Computed values

r²SCAN+rVV10 run on Zn(0001) coating on rutile-type TiO2(100) (remark: this method failed a lab check: a work of adhesion's change between two substrates) finished: W_sep = 0.54 J m-2, min(W_sep, 2γ_metal) = 0.54 J m-2, contact angle θ = 94 deg
r²SCAN + spin-orbit coupling run on orthorhombic Ti4Mn3Co (#47) finished: orbital moment μ_L of Co for b-axis magnetisation = 0.045 Bohr magnetons
r²SCAN with HSE06 band edges run on orthorhombic MgSiP2 (#33), Mn_{Mg} defect, in the growth that favours it most (remark: further charges may be stable) finished: ΔH_f (E_F = E_VBM + E_g/2) = 0.19 eV
r²SCAN run on tetragonal Sr6ZnIn (#139) finished: electronic density of states at the Fermi level N(E_F) = 0.52 per eV per atom